Calculated properties

At the transition-state theory on optB88-vdW//r²SCAN+rVV10 level, the reaction [C4H11O2Si]* + Ru(tmm)(CO)3 → [C4H11O2Si]Ru(tmm)(CO)2* + CO (Ru(tmm)(CO)3 = tricarbonyl(trimethylenemethane)ruthenium) at a full inhibitor layer of butyltrihydroxysilane (bound by Si(nBu)(OH)3 + H* → SiC4H11O2* + H2O; 2.8 per nm²) on amorphous SiO2 with 4.1 OH/nm² (at a gas pressure of 10 Pa, in a 1.45 nm² simulation cell) (remark: not checked against measurements; one patch of a glass that a learned potential made; the separated products may be too high; the slab has a lower form; with estimated vibrations) shows a Arrhenius activation energy of desorption of the gaseous product (250 °C) of 0.33 eV and a log10 of the rate constant of desorption of the gaseous product in s⁻¹ (250 °C) of 12.0.